DFT results

crystal & system & method & geometric thickness (center to center of the outermost atoms) [Å] & avg. 1NN radial relaxation around the defect (+ outward, − inward) [Å] & largest displacement of a host atom [Å] \\
\hline
TaSe2 & neutral Ta vacancy in a sheet, 36-atom cell & PBE & 3.533 & 0.113 & 0.142 \\